Calculations on Al2Au2SeS3 (Cm, #8) with DFT-r2SCAN (remark: doubtful) yield a hole mass (harmonic mean over directions) of 0.615 m_e. Calculations on ZrWTa2Se8 (P3m1, #156) with DFT-HSE06 yield a density of states within about 0.4 eV of the Fermi level of 0.342 states/eV per atom. Calculations on MgGeN2 (R-3m, #166) with DFT-r2SCAN yield a lattice thermal conductivity across the c axis at 300 K of 23.97 W/(m K) and a lattice thermal conductivity along the c axis at 300 K of 17.51 W/(m K). Calculations on SnNi2Zr (P6_3/mmc, #194) with DFT-r2SCAN yield an energy of formation of -0.53 eV per atom. Calculations on In4AsSb3 (P-4m2) with DFT-HSE06 yield a theoretical smallest direct gap of 0.206 eV. With DFT-r2SCAN, we obtain for AuHf4SiC2 (P-6m2, #187) a density of 12.55 g/cm³, a mean distance to the nearest neighbour of 2.426 Å, a lattice constant a of 3.283 Å, a lattice constant c of 13.65 Å and a mean distance from the Hf site to its 3 nearest neighbours of 2.283 Å. Calculations on ZnCsSb (P-6m2, #187) with DFT-HSE06 yield a bulk modulus of 25 GPa. Calculations on Sc2Sn (P63/mmc) with HSE12+SOC yield a volume of 22.4 Å³ per atom. Calculations on Bi3Ga3Te4Se2 (P-1, #2) with DFT-r2SCAN yield an energy of formation of -0.24 eV per atom. Calculations on GaY4N5 (Immm, #71) with DFT-HSE06 yield a theoretical smallest direct gap of 1.946 eV. With DFT-r2SCAN, we obtain for SnAlMo10 (C2/m, #12) a mean distance from Al to its 14 nearest neighbours of 2.928 Å and a mean distance from Sn to its 14 nearest neighbours of 2.941 Å. Calculations on CuAl2W (P4/mmm, #123) with DFT-PBEsol yield a lowest optical phonon at the zone centre (negative if imaginary) of 93.29 cm⁻¹. Calculations on In4HgAs4Te (R3m, #160) with SevenNet-l3i5+D3(BJ) (machine-learned potential) (remark: without LO-TO splitting) yield a top optical phonon of 206 cm⁻¹. Calculations on PbFe3Sb2 (P-6m2, #187) with r2SCAN+rVV10 yield a net moment of 1.42 μB per atom. Calculations on PdBaO3 (P6_3/mmc, #194) with MACE-MPA-0 (machine-learned potential) yield a volume of 15.4 Å³ per atom. Calculations on ZnRb2GeSe4 (I-42m, #121) (-1% biaxial strain parallel to (100)) with DFT-r2SCAN yield a lowest optical phonon at the zone centre (negative if imaginary) of 51.53 cm⁻¹, a mean electronic relative permittivity of 4.927 and a long-wavelength refractive index (mean over directions) of 2.220.